Simulation summary

- cleavage of the Si–O bond by aqueous OH⁻ in the Si(OH)<sub>3</sub>-OSiH<sub>3</sub> cluster model of SiO<sub>2</sub>, 2 further explicit waters, etchant at 1 mol/L, associative path: ωB97M-V/SMD//B3LYP-D4 (remark: this method missed its lab check) gas-phase electronic component of the free-energy barrier at 25 °C 9.8 kJ/mol, continuum solvation contribution to the Gibbs energy of activation at 25 °C 37.0 kJ/mol, zero-point vibrational energy (ZPVE) contribution to the Gibbs energy of activation at 25 °C -1.7 kJ/mol, thermal enthalpy component of the free energy barrier at 25 °C -2.9 kJ/mol, −TΔ‡S (25 °C) 7.1 kJ/mol
- the reaction BBB* → B2* + B* on Al-terminated Al3Ta(110): rev-vdW-DF2 (remark: this method missed its lab check) forward activation barrier from the adsorbed reactant 1.68 eV
- gas-phase reaction Ti(GeH3)(NMe2)3 → Ti(NMe2)3 + GeH3: r2SCAN-D4//PBE0-D3(BJ) (remark: not checked against measurements) bond dissociation energy at 298 K (as an enthalpy) 247.2 kJ/mol
- TiO<sub>2</sub> in the anatase structure with 1 interstitial Be accompanying 1 Be-for-Ti substitution per 16 formula units, lowest arrangement found, stress-free, space group P1: r2SCAN+rVV10 (remark: not checked against measurements) effective coordination number of Be 3.9, maximum oxygen offset with respect to its site in the ideal structure 0.81 Å
- TaSi2 in P6222, dissolved Ni, rich limits set by the pure elements or spontaneous vacancies, ignoring other compounds: optB86b-vdW on r2SCAN geometries (remark: the same calculation in r2SCAN missed its lab check) Ta-rich equilibrium activation enthalpy of diffusion via V_Si, with its most stable site as the zero of energy 2.47 eV, equilibrium activation energy Q for diffusion via Si vacancies in the Si-rich limit, measured from its lowest-energy site 3.15 eV
- (2×2)-O/Ru(0001) (0.25 ML, hcp hollow), C atom (in CH3; bonded to 3 H, and to 3 Ru of the surface) of reacted AlHMe2 (split into CH4Al (on O and Ru) and CH3 (on Ru)), coverage 0.99 per nm²: r2SCAN on r2SCAN+rVV10 geometries (remark: other products may be lower) ground-state q<sub>Bader</sub>(C) -0.40 e, Bader charge on core-ionised C, counting the hole's positive charge -1.18 e, Bader electron gain ΔN of the adsorbate in response to core ionization (overestimates the transferred charge) 0.70
- amorphous InGaZnO4, O atom (bonded to 2 In and 1 Ga; 3.13 Å from the defect) at an O vacancy holding two H (charge 0; as two H on metals; the missing O was bonded to 1 In, 1 Ga and 1 Zn; nearest metals Ga at 1.8 Å, Zn at 2.2 Å, In at 2.3 Å, Zn at 2.8 Å and Ga at 3.6 Å): r2SCAN meta-GGA (remark: not checked against measurements; a learned potential made the glass; includes a lasting rearrangement of the glass; with the core hole its sign may differ) O 1s binding energy shift in the initial-state approximation, relative to the O mean in the pristine film 0.30 eV, initial-state O 1s core-level shift (CLS) from the same atom's binding energy in the pristine structure 0.04 eV
- the gas-phase reaction IrO3 → IrO2 + O: a collision-limit estimate on PBE0-D3(BJ) with Lindemann falloff (remark: not checked against measurements) log10 of the upper-bound rate coefficient in s⁻¹ (300 °C, 100 Pa N<sub>2</sub> buffer gas) -24.5